Computed values

Compound  Symmetry  Method  Remark  Result  experimental value
cubic double perovskite Ba₂MgO₆W  -  PBE  -  shear modulus 72.5 GPa; Young's modulus 182 GPa  -
B11 ZrAg  P4/nmm  r²SCAN  -  formation energy -0.12 eV/atom  -
Os₃Ti  Pm3̄m, #221  PBE  -  bulk modulus 307 GPa  -
C₆N₆NiPt  Fm3̄m, #225  r²SCAN  -  magnetic moment 0.00 μB/atom  -
Cu2MgSnS4  I-42m  r²SCAN  -  formation energy -0.73 eV/atom  -
CsNiO₂  P1̄, #2  r²SCAN+U  -  density 4.26 g/cm³  -
CaGeLiSe₃  P3̄1m, #162  HSEsol  -  volume 23.3 Å³/atom  -
CrFeS₃  Pnma, #62  r²SCAN  -  volume 18.5 Å³/atom  -
HgPt4S5  I-4m2  r²SCAN  -  density 9.54 g/cm³; energy above competing phases 72 meV/atom; cohesive energy 4.21 eV/atom  -
Mg4CdS5  C2/m  PBE  -  density 3.32 g/cm³; energy above competing phases 41 meV/atom; cohesive energy 3.45 eV/atom  -
HN₂P  P2₁2₁2₁, #19  r²SCAN  without LO-TO splitting  highest zone-center phonon 3417 cm-1  -
P₄Ru  P1̄, #2  r²SCAN  -  density 4.76 g/cm³; energy above competing phases 7 meV/atom; cohesive energy 4.49 eV/atom  P4Ru (r (CdP4 type), P21/c): density = 4.86 g/cm³ (298 K, X-ray density)
Au₂Y₂Zn  Immm, #71  r²SCAN  -  volume 22.2 Å³/atom  -
La₂PtSe₄  I4̄2d, #122  PBEsol  -  density 6.36 g/cm³  -
CCrRh₆Sc  F4̄3m, #216  PBE  -  volume 13.7 Å³/atom  -
AgInSiTe₄  I4̄, #82  r²SCAN  -  density 5.30 g/cm³; energy above competing phases 4 meV/atom; cohesive energy 2.97 eV/atom  -